crystal & space group & system & method & result \\
\hline
Zr₂CS MAX phase & P6₃/mmc, hexagonal & P at the C position (P_C), 1 out of 8 & PBE & density of states within about 0.4 eV of the Fermi level 0.264 states/eV per atom \\
MgGeN2 & P3m1 & (11-20) surface, 8.0 Å film & PBE+D3(BJ) & electron affinity 4.16 eV \\
Mg₃STe₂ & P3m1, trigonal & As at the Te position (As_Te) (site 1 of 2), 1 out of 8 & PBE0 & computed widest gap near the Fermi level 2.217 eV; computed gap between filled and empty levels 0.000 eV \\
FePtNi (112̄0) & P3m1, trigonal & film thickness 6.6 Å & EAM (force field) & surface energy 2.46 J/m2 \\